Computed values

* ReCl6 (R-3), -3% uniaxial strain along [0001]: r2SCAN+rVV10 DOS near EF (about ±0.2 eV) 0.486 states/eV per atom, near-EF spin polarization 99.90 %, maximum atom-resolved spin moment 0.931 Bohr magnetons, strain energy 3.225 meV/atom, uniaxial stress (tension positive) -1.373 GPa
* GaSbSe3, two-dimensional crystal: LDA (remark: doubtful) DOS near EF (about ±0.2 eV) 0.255 states/eV per atom
* tetratantalum hafnium pentacarbide (HfTa4C5) (Immm), -1% [001] uniaxial strain: r2SCAN DOS near EF (about ±0.2 eV) 0.247 states/eV per atom, strain energy 1.900 meV/atom, uniaxial stress (tension positive) -5.372 GPa
* CuGeSb2S5 (P3m1): PBE+SOC DOS near EF (about ±0.2 eV) 0.463 states/eV per atom
* Ti2VC3 (I4/mmm): PBE DOS near EF (about ±0.2 eV) 0.358 states/eV per atom
* FeCoNi (P3m1), under biaxial strain of +1% in the (0001) plane: PBE DOS near EF (about ±0.2 eV) 1.266 states/eV per atom, mean magnitude of the group velocity on the Fermi surface 2.362 10⁵ m/s, near-EF spin polarization -74.21 %, maximum atom-resolved spin moment 2.522 Bohr magnetons, strain energy 2.696 meV/atom, average in-plane stress (tensile positive) 3.697 GPa
* IrPt2NiSi4 (Pm): PBEsol DOS near EF (about ±0.2 eV) 0.262 states/eV per atom
* TiNbAl6 (Cmmm): r2SCAN DOS near EF (about ±0.2 eV) 0.291 states/eV per atom
* fluorite-type CoSi2 (Fm-3m), -0.8% biaxial strain in the (001) plane: PBE DOS near EF (about ±0.2 eV) 0.337 states/eV per atom, mean magnitude of the group velocity on the Fermi surface 7.511 10⁵ m/s
* niobium dioxide (NbO2) (I41/amd), under biaxial strain of -0.5% in the (110) plane: r2SCAN DOS near EF (about ±0.2 eV) 0.236 states/eV per atom, strain energy 0.625 meV/atom, average in-plane stress (tensile positive) -1.400 GPa
* InMnF4 (P-43m): PBEsol (remark: not the ground state) DOS near EF (about ±0.2 eV) 0.217 states/eV per atom, near-EF spin polarization -48.71 %, maximum atom-resolved spin moment 3.749 Bohr magnetons
* FePt2Ni (P4/mmm), strained +1.5% in shear between [100] and [001]: revPBE DOS near EF (about ±0.2 eV) 0.785 states/eV per atom, mean magnitude of the group velocity on the Fermi surface 3.678 10⁵ m/s, near-EF spin polarization -54.70 %, maximum atom-resolved spin moment 3.258 Bohr magnetons
* Ag3Sb (Pmmn), +3% biaxial (010) strain at constant perpendicular cell length: PBEsol DOS near EF (about ±0.2 eV) 0.247 states/eV per atom, strain energy 19.97 meV/atom, average in-plane stress (tensile positive) 5.258 GPa
* Ag2Mg2CO (R3m): r2SCAN+D3(BJ) DOS near EF (about ±0.2 eV) 0.276 states/eV per atom
* W2Ti2Si3Ge (Pm): PBEsol DOS near EF (about ±0.2 eV) 0.447 states/eV per atom
* Mo2Cr2CN3 (P3m1), under biaxial strain of +0.5% in the (10-10) plane: PBE (remark: doubtful) DOS near EF (about ±0.2 eV) 0.490 states/eV per atom, strain energy 1.069 meV/atom, average in-plane stress (tensile positive) 3.815 GPa
* MgCu3 (Cmmm), cell parameters taken from MgAg3: LAK DOS near EF (about ±0.2 eV) 0.324 states/eV per atom, mean magnitude of the group velocity on the Fermi surface 9.715 10⁵ m/s
* monoclinic CuMnO2: PBE (remark: not the ground state; doubtful) DOS near EF (about ±0.2 eV) 0.074 states/eV per atom, near-EF spin polarization 99.44 %
* TiNiSi4 (R-3m), +1% uniaxial strain along [11-20], other dimensions held: LDA DOS near EF (about ±0.2 eV) 0.341 states/eV per atom, strain energy 1.102 meV/atom, uniaxial stress (tension positive) 2.321 GPa
* W3GeSi5 (Imm2): TPSS (remark: doubtful) DOS near EF (about ±0.2 eV) 0.101 states/eV per atom
* SrNbO2Se (P4/mmm), under 10 GPa: LDA (remark: doubtful) DOS near EF (about ±0.2 eV) 0.270 states/eV per atom
* NbSnS4, two-dimensional crystal: PBEsol DOS near EF (about ±0.2 eV) 0.449 states/eV per atom
* rock-salt lanthanum monotelluride (Fm-3m): r2SCAN DOS near EF (about ±0.2 eV) 0.671 states/eV per atom, mean magnitude of the group velocity on the Fermi surface 6.718 10⁵ m/s
* CaMoSe2Cl (I-4m2): LDA DOS near EF (about ±0.2 eV) 0.558 states/eV per atom